Al2Si5C5N2 (R3m, rhombohedral)
functional: r2SCAN+rVV10
shear modulus of elasticity: 175 GPa
Young's modulus: 416 GPa

NiPd2P4S2 (P2_1/c, monoclinic)
functional: r2SCAN+rVV10
shear modulus of elasticity: 37 GPa
Young's modulus: 96 GPa

MgAl3GeN5 (P2_1, monoclinic)
functional: r2SCAN meta-GGA
shear modulus of elasticity: 115 GPa
Young's modulus: 287 GPa

LiTi5C4O2 (P-3m1, trigonal)
functional: r2SCAN meta-GGA
shear modulus of elasticity: 143 GPa
Young's modulus: 347 GPa